Computed values

4H-SiC, interstitial Fe atom
functional: DFT (r2SCAN)
Q_Bader(Fe), q = +2: 0.41 e
Q_Bader(Fe), q = 0: 0.05 e
Q_Bader(Fe), q = -1: -0.27 e
Q_Bader(Fe), q = -2: -0.56 e